formula	case	method	remark	molecular adsorption energy (negative if bound) [eV]
clean Mo(110) surface	acetone adsorbed, supercell area of 1.12 nm²	optB88-vdW//r2SCAN+rVV10	not checked against measurements; the adsorbed molecule has a nearly broken bond	-1.93
amorphous SiO2 surface with an OH density of 4.1 nm⁻²	Mo(CO)6 adsorbed on a full inhibitor layer of butyltrihydroxysilane (bound by Si(nBu)(OH)3 + H* → SiC4H11O2* + H2O; 2.8 per nm²), less one molecule per cell,, supercell area of 1.45 nm²	rev-vdW-DF2//r2SCAN+rVV10	not checked against measurements; one patch of a glass that a learned potential made; the slab has a lower form	-0.66